Calculated properties

Within PBEsol, Ge1 Si1 Sn2 (space group P3m1, no. 156) is found to have a density of states within about 0.2 eV of the Fermi level of 0.170 states/eV per atom.
Cu2 Ge1 Hg1 S1 Se2 Te1 (space group P1, no. 1) was studied in PET-OMAD-S (machine-learned potential), where its formation energy equals -0.21 eV per atom.
hexagonal WC (space group P6̄m2, no. 187) (+0.8% uniaxial strain along [0001]) was studied in optPBE-vdW, where its lowest optical phonon at the zone centre (negative if imaginary) equals 541.0 cm⁻¹.
Cu1 Mg1 Zr1 (space group P4/nmm, no. 129) was studied in EAM (force field) (remark: doubtful: it relaxed to a cell whose proportions differ from the given one's by over 8%; without LO-TO splitting), where its highest zone-center phonon equals 273 cm⁻¹.